ReO$_3$ [P6/mmm, #191] | vdW-DF-cx | electronic density of states near the Fermi level (within about 0.2 eV) 0.194 states/eV per atom | Fermi velocity averaged over the Fermi surface 7.535 10⁵ m/s
Pt$_3$Ag$_7$, (110) thin film, ~9 Å thick ({111} of the parent cubic lattice), outermost Ag replaced by Au | r2SCAN | work function 5.28 eV
Pb2O3 [Pnma], (001) surface, 11.7 Å film | r2SCAN+rVV10 (remark: doubtful: the cells may differ in a second way, such as a distortion that only some of them made, so their differences needn't come from the stated change) | electron affinity (EA) 4.00 eV
Mo$_3$N$_2$(10-11) slab [R-3c, #167], 6.2-Å-thick slab | r2SCAN | computed VBM–CBM gap 0.00 eV
Rb$_2$LiTiCl$_6$ [P-3m1, #164] | PBEsol | Hill-averaged shear modulus G$_H$ 4.61 GPa | VRH Young's modulus 12.55 GPa | C$_{11}$ 30.41 GPa | C$_{12}$ 10.99 GPa | C$_{13}$ 4.01 GPa | C$_{33}$ 37.49 GPa
Mo$_3$Ni [Pm-3n, #223] | LDA | electronic density of states near the Fermi level (within about 0.4 eV) 1.089 states/eV per atom
YMnSiN [P4/nmm, #129] | LDA | electronic density of states near the Fermi level (within about 0.2 eV) 0.457 states/eV per atom | spin polarization near the Fermi level 38.91 % | maximum local spin moment 1.591 μ_B
TiRuCoGe [F-43m], (110) surface, 8.4 Å film | WC | electronic density of states near the Fermi level (within about 0.2 eV) 0.472 states/eV per atom | maximum local spin moment 0.000 μ_B
PbGeO$_4$ [Pnc2, #30] | HSE06 | computed VBM–CBM gap 1.45 eV
K$_2$TeI$_2$Br$_2$ [Fmmm, #69] | PBEsol+D3 | polycrystalline transverse sound velocity 1.288 km s⁻¹ | Debye temperature Θ$_D$ from the average sound velocity 128.6 K
CaYPd$_8$B$_2$ [P-31m, #162] | PBEsol | electronic density of states near the Fermi level (within about 0.4 eV) 0.305 states/eV per atom
tilasite (CaMgAsO$_4$F), substitutional antimony on the arsenic site, 1/4 substitution | HSE06 | cell length a 6.788 Å | cell length b 9.016 Å | unit-cell parameter c 7.192 Å | ⟨d$_{NN}$⟩ (dopant site, 4-fold coordination) 1.861 Å | volume change per atom 2.369 %
Sc$_3$RuRh$_2$Ga$_3$(10-10) slab [P-62m, #189], 18.9-Å-thick slab | HSE06 (remark: doubtful: it includes the strain energy of another functional's geometry) | γ$_{surf}$ 1.69 J/m^2
La4BiAsSe2 [P2/m], Pb substituting for Bi, 25% Pb | r2SCAN | cell length a 7.647 Å | cell length b 4.444 Å | unit-cell parameter c 7.729 Å | ⟨d$_{NN}$⟩ (dopant site, 6-fold coordination) 3.173 Å | volume change per atom 0.097 %
YRh$_4$Ge$_2$(001) slab [P4$_2$/mnm, #136], 7.7-Å-thick slab | HSE06 | work function 4.37 eV
VNiGa [P-6m2, #187] | PBEsol+DMFT | largest lasting magnetic moment of any d shell in the paramagnetic regime 0.687 μ_B | largest instantaneous d-electron local moment 2.054 μ_B | m*/m$_{band}$ 1.613
Sc2Ni4GaGe3 [P-4m2], Zn substituting for Ge (4-fold site), 1 in 12 | PBEsol | electronic density of states near the Fermi level (within about 0.4 eV) 0.652 states/eV per atom
Mn$_3$GeC [I4/mcm, #140] | BEEF-vdW | computed VBM–CBM gap 0.00 eV
LaPdGe$_2$ [Cmcm, #63] | HSE06 (remark: doubtful: it includes the strain energy of another functional's geometry) | E$_f$ -0.96 eV atom⁻¹
ordered InSe$_{0.75}$S$_{0.25}$ [Imm2, #44] | LDA | computed largest eigenvalue gap in the neighborhood of the Fermi level 0.346 eV | computed gap between the highest occupied and lowest unoccupied levels 0.346 eV
Ta$_2$Ni$_5$(010) slab [Ibam, #72], 10.9-Å-thick slab | HSE06 | electronic density of states near the Fermi level (within about 0.2 eV) 0.518 states/eV per atom
Mo2Ru3Ni [P3m1] | r2SCAN+rVV10 | E$_f$ 0.13 eV atom⁻¹
CrMn$_2$Ni [P4/mmm, #123] | PBEsol (remark: doubtful) | C$_{12}$ 163.0 GPa | C$_{13}$ 123.6 GPa | C$_{33}$ 315.9 GPa | C$_{44}$ 98.45 GPa | maximum local spin moment 2.467 μ_B | Voigt-Reuss-Hill Poisson ratio ν$_{VRH}$ 0.305
ordered MoSe$_{0.5}$Te$_{1.5}$ [P2/m, #10], two-dimensional structure, 1 layer thick | r2SCAN+rVV10 | computed VBM–CBM gap 1.24 eV
Au$_2$Cu$_3$ [R-3m, #166] | HSE06 (remark: doubtful: it includes the strain energy of another functional's geometry) | E$_f$ 0.04 eV atom⁻¹
ScNi$_4$As$_2$(001) slab [P4$_2$/mnm, #136], 3.7-Å-thick slab | PET-MAD-S 1.6 (machine-learned potential) | γ$_{surf}$ 1.58 J/m^2
Na2YScSe4 [P2/m], neutral Y vacancy, 32-atom cell | DD-RSH-CAM | computed gap between the highest occupied and lowest unoccupied levels 0.000 eV | total spin moment m$_s$ of the cell 3 μ_B | maximum local spin moment 0.491 μ_B
VBr2I [Cmcm] | LDA | electronic density of states near the Fermi level (within about 0.4 eV) 0.675 states/eV per atom | spin polarization near the Fermi level 83.84 % | maximum local spin moment 2.036 μ_B
Ti2V3Si4 [P21/c] | vdW-DF3-opt2 (remark: doubtful: it includes the strain energy of another functional's geometry) | E$_f$ -0.71 eV atom⁻¹
YbHgSn [P63mc], (11-20) surface, 9.6 Å film | PBEsol (remark: doubtful: the cells may differ in a second way, such as a distortion that only some of them made, so their differences needn't come from the stated change) | electronic density of states near the Fermi level (within about 0.2 eV) 2.311 states/eV per atom
In$_3$Ga$_2$Al$_2$As$_7$ [P1, #1], neutral gallium self-interstitial, relative to the pure elements, supercell of 28 atoms | r2SCAN (remark: doubtful) | energy of formation 2.97 eV
Pd$_2$Au$_8$Ag(110) slab [C2/m, #12], 7.8-Å-thick slab | SG4 | electronic density of states near the Fermi level (within about 0.2 eV) 0.318 states/eV per atom